[HSE06 on r2SCAN geometries] amorphous InGaZnO4, O atom (bonded to 1 In, 1 Ga and 2 Zn; 3.45 Å from the defect) at an O vacancy (charge 0; the missing O was bonded to 1 In, 1 Ga and 1 Zn; nearest metals In at 1.4 Å, Ga at 1.6 Å, Zn at 2.3 Å, Zn at 2.8 Å and Zn at 3.0 Å) (remark: such values missed their lab check; a learned potential made the glass): nuclear quadrupole coupling constant C_Q of ¹⁷O = 3.18 MHz